First-principles data

Q: What does HSE06 give for an N vacancy with added F near the interface of Si3N4 on the polar faces of GaN (1.2 Å into the amorphous Si3N4 from interface 1, the Ga face, (0001), of GaN against Si3N4) (remark: one site in one model; not checked against measurements)?
A: The E_b(F) at constant q = +2 (vs. free F atom, E_b > 0 means bound) is 6.55 eV, the E_b(F) at constant q = +1 (vs. free F atom, E_b > 0 means bound) is 4.50 eV, the E_b(F) at constant q = 0 (vs. free F atom, E_b > 0 means bound) is 5.20 eV, the energy released on binding a free F atom when E_F lies at the top of the GaN valence band is 5.39 eV, the binding energy relative to an isolated F atom with the Fermi level at midgap of GaN (positive = bound) is 5.50 eV and the F removal energy referenced to the free atom at E_F = E_v + E_g of GaN (positive if bound) is 4.89 eV.

Q: What does HISS give for an O vacancy with added F near the interface of orthorhombic Hf₀.₅Zr₀.₅O₂(100) on amorphous SiO₂ (1.8 Å into the orthorhombic Hf0.5Zr0.5O2 from interface 1) (remark: one site in one model; the defect moves or rebonds away from this site; not checked against measurements)?
A: The binding energy (positive if bound) relative to a free F atom (Fermi level at the VBM of orthorhombic Hf0.5Zr0.5O2) is 0.41 eV and the binding energy (positive if bound) relative to a free F atom (Fermi level at mid-gap of orthorhombic Hf0.5Zr0.5O2) is 3.63 eV.

Task: estimate the HSE06 result for a regular Si-Si bond with added F near the interface of SiO2 on Si0.5Ge0.5(001) strained to Si (1.6 Å into the Si0.5Ge0.5 from interface 1) (remark: one site in one model; the passivant doesn't stay bonded at the defect; its depth differs with its charge; not checked against measurements).
Answer: E_b(F) at constant q = 0 (vs. free F atom, E_b > 0 means bound) 3.50 eV